Simulation summary

Formula	Case	Theory	Remark	Energy cost of forcing the molecule through the layer, with respect to the gas [eV]
MoO2Cl2 adsorbed on Mo(110) precovered with 8.0 Cl per nm²	1.12 nm² cell	optB88-vdW//rev-vdW-DF2	a rough estimate, and no saddle; the path's top lies elsewhere	-0.11